crystal, system, theory, remark, "orders of magnitude in uptake-rate ratio, oxidized TiN over HfO2, at 150 °C", "orders of magnitude in uptake-rate ratio, oxidized TiN over HfO2, at 250 °C"
"TiN(111) bearing a full monolayer of O on the next N sites, one third of them capped with H, vs. amorphous HfO2 at 6.7 OH/nm²", "initial uptake of tetrakis(dimethylamido)hafnium after the inhibitor (dimethylamino)trimethylsilane (100 Pa; a layer with a one-molecule gap in each cell wherever it stays), precursor pressure of 10 Pa", transition-state theory on optB88-vdW//r2SCAN+rVV10 (no better than guessing on published processes), "r2SCAN+rVV10 missed its lab check on sticking probabilities; first steps on ideal surfaces, not a film's selectivity; one patch of a glass that a learned potential made; this approach missed its lab check on selectivity; uptake on HfO2 is rough; uptake on oxidised TiN is rough", 0.0, 0.1